DFT results

Q: What does r2SCAN+rVV10 give for butanethiol adsorbed on surface-chlorinated ($\bar{1}$11)-oriented monoclinic HfO$_2$ carrying 2.3 terminally bound and 6.9 bridge-bonded Cl per nm² (1.31 nm² supercell) (remark: includes the strain of a crowded layer)?
A: The change in the cell's dipole moment on adsorption (positive if its positive end points outward) is 0.08 e Å, the zero-point correction to the adsorption energy is 0.03 eV and the harmonic entropy of adsorption (250 °C, 1 bar) is -167 J/(mol K).

Q: What does harmonic transition-state theory on optB88-vdW//rev-vdW-DF2 give for PFO(ads) → PF(ads) + O(ads) on the Rh(111) surface (remark: the same calculation in rev-vdW-DF2 missed its lab check on barriers)?
A: The log10 of the forward rate constant in s⁻¹ (200 °C) is -1.3, the log10 of the forward rate constant in s⁻¹ (300 °C) is 1.2, the log10 of the forward rate constant in s⁻¹ (400 °C) is 2.9 and the log10 of the backward rate constant in s⁻¹ (300 °C, per site at unit coverages) is 2.1.

Task: estimate the r2SCAN meta-GGA result for an O atom (bonded to 2 In and 2 Ga; to 1 In and 2 Ga without the defect; 3.28 Å from the defect) at interstitial H (charge +1; as a hydroxyl; nearest metals In at 2.6 Å, In at 2.7 Å, Ga at 3.0 Å, Ga at 3.0 Å and Zn at 3.4 Å) in amorphous InGaZnO$_4$ (remark: such values missed their lab check; a learned potential made the glass).
Answer: quadrupole coupling C_Q of ¹⁷O -2.93 MHz and field-gradient asymmetry η 0.62

Q: What does r2SCAN+rVV10 give for a C atom (in C6H16N, which has no bond to the surface; bonded to 2 H, N and C; one of 3 alike) of reacted NEt3 (turned into C6H16N (with H from the slab, with no bond to the surface)) on TiN(111), with a full layer of O in the places of the next N, and H on one O in three (coverage 1.08 per nm²) (remark: an idealized termination; other products may be lower)?
A: The bond length C-H is 1.09 Å, the bond length C-N is 1.50 Å, the bond length C-C is 1.52 Å and the height above the adsorbate-free surface's top heavy atom is 2.9 Å.

Q: What does DFT (PBEsol) give for perovskite CaTiO3 with 2 Nb for Ti and 1 Ca vacancy in 8 formula units (lowest arrangement found, stress-free, space group P1, pseudocubic axes a ≤ b ≤ c, single domain at 0 K and fixed strain) (remark: the same calculation in r2SCAN+rVV10 missed its lab check; the cell is polar, so this may be a frozen ferroelectric's response; r2SCAN+rVV10 overestimates undoped CaTiO3's permittivity)?
A: The mean static permittivity is 108, the static permittivity along a is 144, the static permittivity along b is 97.4 and the static permittivity along c is 81.7.

Q: What does PBE0-D3(BJ) on r2SCAN+rVV10 geometries give for the reaction Si-F + HF → Si-F + HF of one molecule with one Si-F bond in Si$_{36}$F$_8$O$_{68}$ model of FSG (SiOF) containing 7 atom % F (local environment of one 1.59 Å bond selected for low product-state energy: target Si linked to 1 F and 3 O, outgoing F to 1 Si) (remark: not checked against measurements; the glass is a bond-switching model)?
A: The energy of the molecule beside the bond before it reacts (relative to the free gas and the empty glass) is -0.32 eV.

Q: What does RPBE//r2SCAN+rVV10 give for the etch step (*N)2TiF2 + H2O(g) → (*N)TiF2(OH) + *NH (H2O breaking the Ti-N back bond; once the site has reacted with 1 HF; Ti in place of the reacting Si atom; the site also has a dative bond to *NH2) on (0001) face of beta-Si$_3$N$_4$ carrying 6.0 NH$_2$ and 6.0 NH groups per square nanometer (1.50 nm² surface cell) (remark: r2SCAN+rVV10 missed its lab check on barriers)?
A: The activation barrier (from the adsorbed state) is 0.94 eV, the transition-state energy (relative to the separated reactants) is 0.70 eV and the reverse barrier is 0.19 eV.

Task: estimate the B2GP-PLYP-D3(BJ)//ωB97X-D3(BJ) result for the gas-phase dissociative electron attachment e⁻ + B(OMe) → B⁻ + OCH3 (remark: not checked against measurements).
Answer: thermochemical threshold energy at 0 K 6.00 eV